First-principles data

| Crystal | Space group | System | Method | Remark | D(E) averaged from about 0.4 eV below to about 0.4 eV above E_F [states/eV per atom] |
|---|---|---|---|---|---|
| Ga2CuAu2 | Fmm2, No. 42 | - | DFT-PBEsol | doubtful: it relaxed to a cell whose proportions differ from the given one's by over 8% | 0.296 |
| ZrCo2Si2 | I4/mmm, No. 139 | Ag_Zr center, 1 in every 5 substituted | r²SCAN+SOC | - | 0.469 |
| Ca8As5Se | I-4, No. 82 | Bi_As center (site 1 of 2), 1 in every 10 substituted | DFT (LDA) | - | 0.424 |
| AlAg3Ni | Cm, No. 8 | - | WC | - | 0.717 |